[transition-state theory on r2SCAN+rVV10] clean Ru(0001), reaction Ru(tmm)(CO)3 → C7H5O3Ru* + H* (by C-H scission; Ru(tmm)(CO)3 = tricarbonyl(trimethylenemethane)ruthenium) at a full inhibitor layer of benzenethiol (bound by PhSH → C6H5* + S* + ½ H2; 1.9 per nm²), 1.57 nm² periodic slab, gas held at 10 Pa (remark: not checked against measurements; the inhibitors move aside, over an unknown barrier; with estimated vibrations): log10 of the pre-exponential factor for the reaction from the adsorbed state in s⁻¹ at 250 °C = 12.5, log10 of the first-order rate constant for reaction of the adsorbed species, in s⁻¹, at 250 °C = -2.3
[transition-state theory on r2SCAN+rVV10] methylated amorphous SiO2 with 2.8 × 10¹⁴ Si-CH3/cm² and 1.4 × 10¹⁴ OH/cm² (SiOCH model), reaction Hhfac → hfac* + H* (by O-H scission, opening one of the surface's Si-O bonds; Hhfac = hexafluoroacetylacetone (enol)), 1.45 nm² periodic slab, gas held at 10 Pa (remark: this method missed its lab check on sticking probabilities; one patch of a glass that a learned potential made; the slab may have a lower form; with estimated vibrations): log10 of the pre-exponential factor for the reaction from the adsorbed state in s⁻¹ at 250 °C = 12.6, log10 of the first-order rate constant for reaction of the adsorbed species, in s⁻¹, at 250 °C = -3.8